Simulation summary

DFT-r2SCAN gives a Si dangling bond (backed by two Si and one Ge, a centre of the Pb family) with N in place of the Si near the interface of SiO2 on Si0.5Ge0.5(001) strained to Si (0.9 Å into the Si0.5Ge0.5 from interface 1) (remark: one site in one model; not checked against measurements) a passivation reaction energy (negative if exothermic) exchanging atoms with N2 molecules and Si (Fermi level at mid-gap of Si0.5Ge0.5) of -1.57 eV.

DFT-r2SCAN predicts that a Si dangling bond (backed by two Si and one Ge, a centre of the Pb family) with N in place of the Si near the interface of SiO2 on Si0.75Ge0.25(001) strained to Si (0.9 Å into the Si0.75Ge0.25 from interface 1) (remark: one site in one model; not checked against measurements) has a passivation reaction energy (negative if exothermic) exchanging atoms with N2 molecules and Si (Fermi level at mid-gap of Si0.75Ge0.25) of -1.64 eV.